Computed values

EuAc3O4Se2 (P3m1, No. 156) by DFT (PBEsol) → energy to lift an f electron into the empty bands, in the Hubbard-I limit 8.1 eV
SmAu2Ge2 (P4/nmm, No. 129) by DFT (PBEsol) → energy to lift an f electron into the empty bands, in the Hubbard-I limit 6.2 eV